Simulation summary

HSE06 predicts that CsAcPo2 (R-3m, No. 166) has a calculated direct band gap of 2.58 eV, a calculated Eg^SOC of 1.40 eV and a calculated lowest direct energy gap with spin–orbit effects of 1.75 eV.